kesterite Cu2ZnGeS4 (I-4) / r2SCAN / conduction-band effective mass 0.22 m_e
S2 Zr1 (P-3m1, #164) / r2SCAN / conduction-band effective mass 0.67 m_e
Ga2SiO5 (Pnnm) / r2SCAN / conduction-band effective mass 0.38 m_e
RbTlBi2S4 (R-3m) / r2SCAN / conduction-band effective mass 0.27 m_e
Al1 Au1 S3 (Pmma, #51) / r2SCAN / conduction-band effective mass 0.31 m_e
Cu1 K1 Mn1 S2 (I-4m2, #119) / r2SCAN / conduction-band effective mass 0.90 m_e
As1 Ca1 H1 Mn1 (P4/nmm, #129) / r2SCAN / conduction-band effective mass 1.19 m_e
Fe1 Li1 Se2 (I-42d, #122) / r²SCAN+rVV10 / conduction-band effective mass 2.22 m_e
Ag1 S2 Sb1 (Fd-3m, #227) / r²SCAN+rVV10 / conduction-band effective mass 0.24 m_e
Cd2 Ge1 Se4 (I-42m, #121) / HSE06 with spin-orbit coupling where it matters / conduction-band effective mass 0.20 m_e
Hg2AsBr (Pmma) / r²SCAN+D4 / conduction-band effective mass 0.11 m_e
As2 O7 Tl4 (P-3m1, #164) / r2SCAN / conduction-band effective mass 0.46 m_e
takedaite (Ca3(BO3)2) / r²SCAN+rVV10 / conduction-band effective mass 0.55 m_e
SrMg5SbAs3 (P3m1) / r²SCAN+rVV10 / conduction-band effective mass 0.38 m_e
Li3Zn3Sb2As (Imm2) / r2SCAN / conduction-band effective mass 0.11 m_e
Al1 Li1 Sb1 (P-3m1, #164) / r²SCAN+rVV10 / conduction-band effective mass 0.35 m_e
La2 Pb1 S4 (I-42d, #122) / r2SCAN / conduction-band effective mass 0.68 m_e
davemaoite (CaSiO3) (Pm-3m, #221) / r2SCAN / conduction-band effective mass 0.40 m_e
BiSI (Pmmn) / r²SCAN+D4 / conduction-band effective mass 0.23 m_e
Br1 Hg1 (I4/mmm, #139) / r²SCAN+D4 / conduction-band effective mass 0.37 m_e
O4 Sb1 Sc1 (P2/c, #13) / r2SCAN / conduction-band effective mass 0.59 m_e
O6 Sc2 Te1 (P-31m, #162) / r2SCAN / conduction-band effective mass 1.02 m_e
As1 Br1 Ga2 Se1 (Cmc2_1, #36) / r2SCAN / conduction-band effective mass 0.23 m_e
LaCd2SbO6 (P42/n) / r2SCAN / conduction-band effective mass 0.29 m_e
TlAgS (Pnma) / r2SCAN / conduction-band effective mass 0.37 m_e
Al1 O4 Sb1 (Pnc2, #30) / r2SCAN / conduction-band effective mass 0.34 m_e
Bi2 Co1 Ir1 Zr2 (I-42d, #122) / r²SCAN+rVV10 / conduction-band effective mass 1.38 m_e
Ba1 Na1 Sb1 (Pnma, #62) / r²SCAN+rVV10 / conduction-band effective mass 0.38 m_e
ordered Ga0.2Al0.8SbO4 (I4_1md, #109) / r2SCAN / conduction-band effective mass 0.32 m_e
KAcO2 (R-3m) / r2SCAN / conduction-band effective mass 0.41 m_e
Al3 Sb3 Se2 Zn2 (R3m, #160) / r2SCAN / conduction-band effective mass 0.17 m_e
Be2 Br2 I4 Zn1 (I-42d, #122) / r²SCAN+rVV10 / conduction-band effective mass 0.80 m_e